Simulation summary

According to rev-vdW-DF2, the band of the Si-O stretch of OH bonded to Si (mixed with the bend of OH bonded to Si; motion of the slab's own bonds; the higher in wavenumber of 2 such; one mode per cell) at the reacting site before the step O-H* + O-SiCl3* → (O)2SiCl2* + HCl (earlier: SiCl4 binds at O-H and loses Cl as HCl) on amorphous SiO2 with 4.1 OH/nm² (A_cell = 1.5 nm²) (remark: not checked against measurements; one small patch, and a learned potential made the glass) has a per-cell infrared absorption intensity for light polarized normal to the surface of 13 km/mol.